Simulation summary

[HSE06 on r²SCAN geometries] low-density amorphous structure of InGaZnO4 at 5.24 grams per cubic centimetre, O atom (bonded to 3 In; 2.96 Å from the defect) at an O vacancy holding one H (charge -1; as H on metal; the missing O was bonded to 1 In and 2 Zn; nearest metals In at 1.7 Å, Zn at 1.8 Å, Zn at 1.9 Å, Zn at 2.5 Å and Zn at 3.2 Å) (remark: such values missed their lab check; a learned potential made the glass; metals trap two of the electrons, and in HSE06 such forms are almost never as stable as charge +1): quadrupole coupling C_Q of ¹⁷O = 5.29 MHz